Computed values

| Formula | Space group | Functional | Calculated smallest direct gap [eV] | Bandgap calculated with spin–orbit coupling (SOC) [eV] |
|---|---|---|---|---|
| BeCaNaF5 | C2/c, No. 15 | hybrid DFT (HSE06) | 8.88 | 8.88 |